First-principles data

Nb<sub>12</sub>WMn<sub>3</sub> (space group Fm-3, No. 202) by DFT-r2SCAN → E<sub>form</sub> 0.00 eV atom⁻¹
Cr<sub>7</sub>Ge (space group P4/mmm, No. 123) by DFT-r2SCAN (remark: the magnetic order is undecided) → maximum local magnetic moment 2.90 Bohr magnetons, μ<sub>0M</sub> 0.32 T, absolute value of the spin polarization at E<sub>F</sub> 35 %